Simulation summary

## ilmenite-type MnSnO3
r2SCAN+U results
mean on site force constant (Mn): 126 N/m
mean on site force constant (Sn): 421 N/m
mean on site force constant (O): 196 N/m

## Ca2TaN3 in Cmc21
r²SCAN results
remark: signs depend on the cell's orientation
piezoelectric strain coefficient (d15): 2.5 pC/N
piezoelectric strain coefficient (d24): 1.0 pC/N
piezoelectric strain coefficient (d31): 8.4 pC/N
piezoelectric strain coefficient (d32): 15.3 pC/N
piezoelectric strain coefficient (d33): -38.6 pC/N

## NbSbO4 in Pna21, at 600 K
r²SCAN results
lattice thermal conductivity: 1.5 W/(m K)
isotopically pure lattice thermal conductivity: 1.5 W/(m K)
lattice thermal conductivity in 100 nm grains: 1.4 W/(m K)
lattice thermal diffusivity: 0.52 mm²/s
isochoric heat capacity: 2.82 MJ/(m³ K)
heat capacity weighted anharmonic linewidth percent of frequency: 7.9

## strontium silver germanide (SrAg2Ge2) in I4/mmm
r²SCAN results
mean on site force constant (Sr): 63 N/m
mean on site force constant (Ag): 59 N/m
mean on site force constant (Ge): 104 N/m